Computed values

crystal; space group; system; theory; electron affinity χ [eV]
LaCrF6(001) surface; Fm-3m; 8.4 Å thin film; r2SCAN; 3.8